Formula, Space group, Theory, Remark, Result
scheelite-type barium tungstate, #88, GW (G0W0 from HSE06), -, theoretical min. direct gap 7.612 eV
TiCoSi, #189, SCAN, "doubtful: the average over energy may be far from the value at the Fermi level itself, and can even change the other way", density of states within about 0.2 eV of the Fermi energy 0.637 states/eV per atom
InAl₂, #166, r2SCAN, -, product of resistivity and electron mean free path along the c direction 7.995 10⁻¹⁶ Ω m²
Cs₂NaAlH₆, #225, r²SCAN+D3(BJ), -, mean atomic volume 15 Å3/atom